{"formula": "Be3CdO4", "sg": "Amm2", "xc": "DFT-PBE", "density [g/cm³]": 4.343, "mean distance to the nearest neighbour [Å]": 1.675, "lattice constant a [Å]": 2.823, "lattice constant b [Å]": 7.016, "lattice constant c [Å]": 7.854, "mean distance from the Cd site to its 4 nearest neighbours [Å]": 2.137}
{"formula": "FeSe2", "sg": "P-3m1", "experimental value": "FeSe2 (ferroselite, Pnnm): density = 7.2 g/cm³ (directly measured, natural mineral)", "xc": "PBE+D3(BJ)", "remark": "not the ground state", "density [g/cm³]": 6.655, "mean distance to the nearest neighbour [Å]": 2.387, "lattice constant a [Å]": 3.405, "lattice constant c [Å]": 5.312, "shortest distance from Fe to another atom [Å]": 2.387}
{"formula": "NaPdGa6", "sg": "P4/mmm", "xc": "DFT-PBE", "density [g/cm³]": 5.713, "mean distance to the nearest neighbour [Å]": 2.665, "lattice constant a [Å]": 4.358, "lattice constant c [Å]": 8.384, "mean distance from the Na site to its 16 nearest neighbours [Å]": 3.422}
{"formula": "NbReS2Se2", "sg": "P3m1", "xc": "PBE+D3(BJ)", "density [g/cm³]": 7.352, "mean distance to the nearest neighbour [Å]": 2.466, "lattice constant a [Å]": 3.312, "lattice constant c [Å]": 11.92, "mean distance from the Re site to its 6 nearest neighbours [Å]": 2.459}
{"formula": "AgNiPdSn", "sg": "Amm2", "xc": "DFT-PBEsol", "density [g/cm³]": 10.52, "mean distance to the nearest neighbour [Å]": 2.646, "lattice constant a [Å]": 4.313, "lattice constant b [Å]": 6.622, "lattice constant c [Å]": 8.662, "mean distance from the Ni site to its 12 nearest neighbours [Å]": 2.818}
{"formula": "CoPt", "sg": "R-3m", "experimental value": "CoPt (P4/mmm): density = 15.5 g/cm³ (equiatomic permanent-magnet alloy)", "xc": "DFT (LDA)", "density [g/cm³]": 16.50, "mean distance to the nearest neighbour [Å]": 2.600, "lattice constant a [Å]": 2.650, "lattice constant c [Å]": 12.61, "mean distance from the Co site to its 12 nearest neighbours [Å]": 2.625}
{"formula": "NiSnO3", "sg": "R3c", "xc": "DFT (r2SCAN)", "density [g/cm³]": 6.808, "mean distance to the nearest neighbour [Å]": 2.038, "lattice constant a [Å]": 5.216, "lattice constant c [Å]": 14.00, "mean distance from the Sn site to its 6 nearest neighbours [Å]": 2.085}
{"formula": "PtSi", "sg": "Pm-3m", "experimental value": "PtSi (MnP type, Pnma): density = 12.394 g/cm³ (X-ray density)", "xc": "DFT-PBE", "density [g/cm³]": 12.71, "mean distance to the nearest neighbour [Å]": 2.665, "lattice constant a [Å]": 3.078, "shortest distance from Pt to another atom [Å]": 2.665}
{"formula": "L12 MgAg3", "case": "(001) biaxial strain, ε = +1.5%", "xc": "DFT-PBEsol", "density [g/cm³]": 8.423, "mean distance to the nearest neighbour [Å]": 2.879, "shortest distance from Mg to its first shell of neighbours [Å]": 2.879, "longest distance from Mg to its first shell of neighbours [Å]": 2.928, "strain normal to the (001) plane [%]": -1.922}
{"formula": "Ca4As2Se", "sg": "P-6m2", "xc": "DFT (r2SCAN)", "density [g/cm³]": 2.494, "mean distance to the nearest neighbour [Å]": 2.804, "lattice constant a [Å]": 5.018, "lattice constant c [Å]": 11.88, "mean distance from the Ca site to its first shell of neighbours [Å]": 2.874}
{"formula": "ScTiO3", "sg": "R-3c", "xc": "DFT-PBE", "density [g/cm³]": 4.212, "mean distance to the nearest neighbour [Å]": 2.024, "lattice constant a [Å]": 5.411, "lattice constant c [Å]": 13.13, "mean distance from the Ti site to its 6 nearest neighbours [Å]": 2.021}
{"formula": "KFeCl4", "sg": "P21/c", "case": "↑↓↑↓ spin stacking of (010) planes", "xc": "DFT (r2SCAN)", "density [g/cm³]": 2.255, "mean distance to the nearest neighbour [Å]": 2.369}